Formula & Case & Theory & Remark & Result \\
\hline
amorphous Ga2O3 & O atom (bonded to 3 Ga at 1.83 to 1.92 Å), defect-free, quenched sample 8 & r²SCAN & such values missed their lab check; a learned potential made the glass & ¹⁷O C_Q 4.68 MHz; quadrupolar asymmetry 0.41 \\
amorphous GaZnO_x (Ga/Zn = 5/1) & O atom (bonded to 2 Ga and 1 Zn at 1.82 to 2.05 Å), defect-free, quenched sample 8 & r²SCAN & such values missed their lab check; a learned potential made the glass; the sign means little, as η is near 1 & ¹⁷O C_Q -4.89 MHz; quadrupolar asymmetry 0.97 \\
amorphous InGaO_x (In/Ga = 2/1) & O atom (bonded to 1 In and 2 Ga; 2.94 Å from the defect) at interstitial H (charge -1; as H on metal; nearest metals In at 1.8 Å, In at 2.3 Å, Ga at 2.5 Å, In at 3.2 Å and Ga at 3.5 Å) & r²SCAN & such values missed their lab check; a learned potential made the glass; usually not the lowest form at this charge & ¹⁷O C_Q 5.22 MHz; quadrupolar asymmetry 0.52 \\
amorphous GaZnO_x (Ga/Zn = 1/1) & O atom (bonded to 2 Ga and 1 Zn; 2.99 Å from the defect) at an O vacancy with one H 2.2 Å away (charge -1; as H on metal; the missing O was bonded to 1 Ga and 3 Zn; the metals nearest to the vacant site are Ga at 1.5 Å, Zn at 1.7 Å, Zn at 1.8 Å, Zn at 2.0 Å and Ga at 3.3 Å) & r²SCAN & such values missed their lab check; a learned potential made the glass; metals trap two of the electrons & ¹⁷O C_Q 4.22 MHz; quadrupolar asymmetry 0.56 \\
amorphous InGaO_x (In/Ga = 1/5) & O atom (bonded to 3 Ga; 3.85 Å from the defect) at interstitial H (charge -1; as a hydroxyl; nearest metals Ga at 2.4 Å, In at 2.6 Å, Ga at 2.6 Å, Ga at 2.9 Å and In at 3.2 Å) & r²SCAN & such values missed their lab check; a learned potential made the glass; metals trap two of the electrons, and in HSE06 such forms are almost never as stable as charge +1; includes a lasting rearrangement of the glass & ¹⁷O C_Q 6.78 MHz; quadrupolar asymmetry 0.39 \\
amorphous GaZnO_x (Ga/Zn = 2/1) & O atom (bonded to 3 Ga at 1.85 to 1.95 Å), defect-free, quenched sample 7 & HSE06 on r2SCAN geometries & such values missed their lab check; a learned potential made the glass & ¹⁷O C_Q 5.55 MHz \\
amorphous In-Ga-Zn oxide (In:Ga:Zn = 2:3:1) & O atom (neighbours Ga at 1.92 Å (which has 4 O), Ga at 1.93 Å (4 O), Zn at 2.22 Å (4 O), Zn at 2.25 Å (4 O); 1.72 Å from the defect) at an O vacancy (charge +2; the missing O was bonded to 2 Ga and 1 Zn; nearest metals Ga at 2.0 Å, Zn at 2.1 Å, Zn at 2.7 Å, Ga at 3.2 Å and Ga at 3.2 Å) & HSE06 on r2SCAN geometries & such values missed their lab check; a learned potential made the glass; includes a lasting rearrangement of the glass & ¹⁷O C_Q 3.22 MHz; quadrupolar asymmetry 0.35 \\
amorphous InZnO_x (In/Zn = 2/1) & O atom (bonded to 3 In and 1 Zn; 2.86 Å from the defect) at an O vacancy holding one H (charge +1; as H on metal; the missing O was bonded to 3 In and 1 Zn; nearest metals In at 2.0 Å, Zn at 2.2 Å, In at 2.2 Å, In at 2.7 Å and Zn at 3.3 Å) & r²SCAN & such values missed their lab check; a learned potential made the glass & ¹⁷O C_Q -2.43 MHz; quadrupolar asymmetry 0.47 \\
amorphous In-Ga-Zn oxide (In:Ga:Zn = 1:4:1) & O atom (bonded to 2 In, 1 Ga and 1 Zn; 3.09 Å from the defect) at an O vacancy holding two H (charge 0; as two H on metals; the missing O was bonded to 1 In, 1 Ga and 1 Zn; nearest metals Zn at 2.1 Å, Ga at 2.2 Å, In at 2.6 Å, Ga at 2.8 Å and Zn at 3.1 Å) & HSE06 on r2SCAN geometries & such values missed their lab check; a learned potential made the glass & ¹⁷O C_Q 3.51 MHz \\
non-crystalline In–Ga–Zn oxide with [In]:[Ga]:[Zn] = 1:3:6 & O atom (bonded to 1 In, 1 Ga and 2 Zn; 3.10 Å from the defect) at an O vacancy holding one H (charge +1; as H on metal; the missing O was bonded to 1 Ga and 3 Zn; nearest metals Ga at 1.7 Å, Zn at 2.0 Å, Zn at 2.1 Å, Zn at 2.6 Å and Zn at 3.4 Å) & LAK on r2SCAN geometries & such values missed their lab check; a learned potential made the glass & ¹⁷O C_Q 3.30 MHz \\
amorphous In-Zn oxide (In:Zn = 5:1) & O atom (bonded to 3 In and 1 Zn; 3.58 Å from the defect) at an O vacancy (charge +2; the missing O was bonded to 3 In; nearest metals In at 1.9 Å, In at 2.1 Å, In at 3.0 Å, In at 3.6 Å and In at 3.7 Å) & r²SCAN & such values missed their lab check; a learned potential made the glass; includes a lasting rearrangement of the glass & ¹⁷O C_Q -2.81 MHz; quadrupolar asymmetry 0.89 \\
amorphous In-Zn oxide (In:Zn = 1:5) & O atom (bonded to 1 In and 4 Zn; 3.03 Å from the defect) at an O vacancy (charge 0; the missing O was bonded to 1 In and 3 Zn; nearest metals Zn at 1.5 Å, Zn at 2.0 Å, Zn at 2.4 Å, In at 2.5 Å and Zn at 3.1 Å) & LAK on r2SCAN geometries & such values missed their lab check; a learned potential made the glass & ¹⁷O C_Q -3.84 MHz \\
non-crystalline In–Ga–Zn oxide with [In]:[Ga]:[Zn] = 2:1:1 & O atom (bonded to 1 In, 2 Ga and 1 Zn at 1.85 to 2.29 Å), defect-free, quenched sample 8 & HSE06 on r2SCAN geometries & such values missed their lab check; a learned potential made the glass & ¹⁷O C_Q -3.18 MHz \\
non-crystalline In–Ga–Zn oxide with [In]:[Ga]:[Zn] = 5:1:3 & O atom (bonded to 3 In and 1 Ga at 1.88 to 2.49 Å), defect-free, quenched sample 5 & HSE06 on r2SCAN geometries & such values missed their lab check; a learned potential made the glass & ¹⁷O C_Q 2.64 MHz \\
non-crystalline In2O3 & O atom (bonded to 3 In at 2.07 to 2.11 Å), defect-free, quenched sample 5 & HSE06 on r2SCAN geometries & such values missed their lab check; a learned potential made the glass & ¹⁷O C_Q 6.30 MHz \\
non-crystalline In–Ga–Zn oxide with [In]:[Ga]:[Zn] = 3:2:1 & O atom (bonded to 3 In and 1 Ga; 3.96 Å from the defect) at interstitial H (charge +1; as a hydroxyl; nearest metals Zn at 2.3 Å, Ga at 2.4 Å, In at 2.6 Å, Ga at 3.0 Å and In at 3.0 Å) & HSE06 on r2SCAN geometries & such values missed their lab check; a learned potential made the glass & ¹⁷O C_Q 2.73 MHz \\